Cs4AuCuAs2 [C2/m], at 8 GPa | DFT (r2SCAN) | distance from Cs to its farthest first-shell neighbor 4.017 Å | relative volume variation -21.56 %
CrB3 [R-3m, No. 166] | optB88-vdW (remark: doubtful: the average over energy may be far from the value at the Fermi level itself, and can even change the other way) | D(E) averaged from about 0.2 eV below to about 0.2 eV above E_F 0.178 states/eV per atom
Mo5Zr [Cmmm, No. 65] | OFR2 | D(E) averaged from about 0.2 eV below to about 0.2 eV above E_F 0.490 states/eV per atom
K2FrF3 [P-3m1, No. 164] | DFT (PBEsol) (remark: doubtful) | hole conductivity effective mass (directional harmonic mean) 4.632 m₀
quaternary Heusler CrFeCoGe [F-43m] | DFT (LDA) | E_f -0.1 eV atom⁻¹
Y3Ag4InTe8 [C2/m] | DFT (r2SCAN) (remark: doubtful: it includes the strain energy of another functional's geometry) | E_f -0.8 eV atom⁻¹
α′-InAg3 [Pm-3m, No. 221], under +3.6% shear between [110] and [001] | DFT (PBEsol) | lowest optical phonon frequency at Γ (imaginary shown as negative) 95.14 cm^-1
ScYCSe [P-3m1, No. 164] | PET-MAD-S 1.6 (machine-learned potential) | volume 18 Å^3/atom
SrMgSn2Al [I-4m2] | PET-OMAD-S (machine-learned potential) | elastic constant C44 11.33 GPa | Voigt-Reuss-Hill Poisson ratio ν_VRH 0.320 | longitudinal sound velocity v_l (polycrystalline) 3.598 km/s | polycrystalline transverse sound velocity 1.851 km/s | Debye temperature derived from elastic moduli 207.2 K
Ga3V2Nb [C2/m, No. 12] | DFT (PBEsol) | lowest optical phonon frequency at Γ (imaginary shown as negative) 145.0 cm^-1
Zn2Hg2TeS3 [Cm, No. 8] | SevenNet-0 (machine-learned potential) | G_Hill 14.21 GPa | Hill-averaged Young's modulus 38.82 GPa | Voigt-Reuss-Hill Poisson ratio ν_VRH 0.366 | longitudinal sound velocity v_l (polycrystalline) 3.314 km/s | polycrystalline transverse sound velocity 1.523 km/s | Debye temperature derived from elastic moduli 173.3 K
Fr2MoOCl5 [I4mm] | DFT (PBEsol) | compression modulus 11 GPa